V6CN2 in P312, on the lattice of Ta6CN2 by r2SCAN meta-GGA => density of states within about 0.2 eV of the Fermi level 0.758 states/eV per atom
Ge2Si3 in P63/mmc by HSE06 hybrid DFT => density of states within about 0.2 eV of the Fermi level 0.302 states/eV per atom
Ca6Al2C in C2/m, on the lattice of Ca6Al2O by HSE06 hybrid DFT => density of states within about 0.2 eV of the Fermi level 0.843 states/eV per atom
Zr2SbP in P63/mmc by optB86b-vdW => density of states within about 0.2 eV of the Fermi level 0.254 states/eV per atom
CaMgAu2Ga in I-4m2 by WC => density of states within about 0.2 eV of the Fermi level 0.475 states/eV per atom
Ge4PbC3 in P3m1 by HISS+SOC => density of states within about 0.2 eV of the Fermi level 0.094 states/eV per atom
NbTi in Cmmm, on the lattice of NbAl by HSE06 hybrid DFT => density of states within about 0.2 eV of the Fermi level 1.128 states/eV per atom, mean Fermi velocity 4.571 10⁵ m/s
MoTa2NbC4 in Pmmm by SG4 => density of states within about 0.2 eV of the Fermi level 0.392 states/eV per atom